Computed values

When CoSc2VN4 in No. 14 is calculated with r2SCAN, the density is 5.35 g/cc, the formation energy with respect to competing phases is 110 meV atom⁻¹, the E_coh per atom is 5.90 eV atom⁻¹ and the density of states at the Fermi level is 0.29 per eV per atom.

When Y6O8(O2) in No. 11 is calculated with r2SCAN, the density is 5.39 g/cc, the formation energy with respect to competing phases is 43 meV atom⁻¹ and the E_coh per atom is 6.91 eV atom⁻¹.

When VSe in P63/mmc is calculated with r2SCAN+rVV10, the density is 5.94 g/cc, the formation energy with respect to competing phases is -112 meV atom⁻¹ and the E_coh per atom is 4.88 eV atom⁻¹.

When CaLaFe3O7 in No. 4 is calculated with r2SCAN, the density is 4.54 g/cc and the E_coh per atom is 5.70 eV atom⁻¹.